Task: estimate the HSE06 hybrid DFT result for Pt2Si (I4/mmm) (+3.6% shear strain between [110] and [001]).
Answer: lowest optical phonon at the zone centre (negative if imaginary) 140.0 cm⁻¹

Q: What does DFT (PBEsol) give for F4 O2 Rb2 Te1 (I4/m) (-2.4% [001] uniaxial strain)?
A: The energy relative to the unstrained cell is 0.645 meV/atom and the uniaxial stress, positive in tension is -0.435 GPa.

Task: estimate the HSE06 hybrid DFT result for InAl2AsPSb (C2).
Answer: highest zone-centre vibration of the computed cell 391.2 cm⁻¹ and energy of mixing from InAl2P2Sb and InAl2As2Sb in the Imm2 structure 0.510 meV/atom

Q: What does r2SCAN meta-GGA give for ordered Hg<sub>0.2</sub>Zn<sub>0.8</sub>S (I-4m2)?
A: The formation energy is -0.83 eV/atom.

Task: estimate the r2SCAN meta-GGA result for Ag1 As1 F6 Rb2 (Fm-3m).
Answer: density 4.458 g/cm³, mean distance to the nearest neighbour 2.299 Å, lattice constant a 8.865 Å and mean distance from the Ag site to its 6 nearest neighbours 2.386 Å

Task: estimate the PET-MAD-S 1.6+D3(BJ) (machine-learned potential) result for ordered Na<sub>2</sub>Se<sub>0.75</sub>S<sub>0.25</sub> (Pm-3m).
Answer: mean lattice thermal conductivity at 300 K 4.383 W/(m K) and mean lattice thermal conductivity at 300 K with a single isotope of each element 4.435 W/(m K)

Q: What does r2SCAN meta-GGA give for Au1 In1 Mg1 (F-43m)?
A: The density of states within about 0.2 eV of the Fermi level is 0.378 states/eV per atom and the mean Fermi velocity is 11.15 10⁵ m/s.

Q: What does r²SCAN+rVV10 give for Ba1 O8 V2 Zr1 (P-3m1) (remark: doubtful)?
A: The hole mass (harmonic mean over directions) is 2.091 m_e.

Task: estimate the revTPSS result for C1 N1 Nb1 Ta1 (Pmn2<sub>1</sub>).
Answer: density of states within about 0.2 eV of the Fermi level 0.357 states/eV per atom

Q: What does rVV10 give for CdSn2I6 (C2/m) (-1% uniaxial strain along [100])?
A: The lowest optical phonon at the zone centre (negative if imaginary) is 18.47 cm⁻¹.

Task: estimate the DFT (PBEsol) result for Cs2 Ir1 Na1 O6 (Fm-3m).
Answer: Poisson's ratio (Hill average) 0.277, longitudinal speed of sound in a polycrystal 3.501 km/s, transverse speed of sound in a polycrystal 1.946 km/s and elastic Debye temperature 256.4 K

Q: What does DFT-LDA give for SrRhGa (P4/nmm) (remark: without LO-TO splitting)?
A: The highest zone-center phonon frequency is 239 cm-1.

Q: What does N12 give for Cd3 Hg1 S2 Te2 (P3m1) (uniaxial [0001] strain of +2%, laterally clamped) (remark: without LO-TO splitting)?
A: The highest zone-center phonon frequency is 265 cm-1.

Q: What does HSE06 hybrid DFT give for Ca1 O1 Se1 Zn1 (P6<sub>3</sub>mc)?
A: The lowest optical phonon at the zone centre (negative if imaginary) is 53.52 cm⁻¹.

Q: What does SG4 give for As1 Bi2 Sc4 Te1 (Cmmm)?
A: The density of states within about 0.2 eV of the Fermi level is 0.388 states/eV per atom.

Task: estimate the HSEsol result for TaFePtPd (I-4m2).
Answer: calculated band gap 0.00 eV

Task: estimate the r²SCAN+rVV10 result for Ba2 O6 Ta1 Ti1 (Fm-3m).
Answer: formation energy -3.44 eV/atom

Q: What does MACE-MPA-0 (machine-learned potential) give for Ag1 Ge3 Sr1 (I4mm)?
A: The elastic constant C44 is 19.48 GPa, the Poisson's ratio (Hill average) is 0.385, the longitudinal speed of sound in a polycrystal is 3.473 km/s, the transverse speed of sound in a polycrystal is 1.503 km/s and the elastic Debye temperature is 178.4 K.

Task: estimate the r2SCAN meta-GGA result for Na3 P1 S1 Se3 (R3m).
Answer: mean electron effective mass 0.58 m_e

Task: estimate the HSE06 hybrid DFT result for MgPtPd2 (P4/mmm).
Answer: density of states within about 0.2 eV of the Fermi level 0.628 states/eV per atom and mean Fermi velocity 5.027 10⁵ m/s

Q: What does r²SCAN+SOC give for Ga2 Y1 Zn2 (I4/mmm) (P = 3 GPa)?
A: The volume is 17.3 Å³/atom.

Q: What does PET-OMat-S (machine-learned potential) give for Al1 C1 Ti2 (R-3m) (-1% (11-20) biaxial strain)?
A: The lowest optical phonon at the zone centre (negative if imaginary) is 183.6 cm⁻¹.

Q: What does DFT-LDA give for cubic diamond (C) (-1.5% (110) biaxial strain)?
A: The mean electronic relative permittivity is 5.758 and the long-wavelength refractive index (mean over directions) is 2.400.
Measurements on unstrained C (diamond, Fd-3m) find an electronic permittivity of 5.7 and a refractive index of 2.42 (average index).

Q: What does r2SCAN meta-GGA give for Co2NiRu5 (I4/mmm)?
A: The formation energy is 0.21 eV/atom.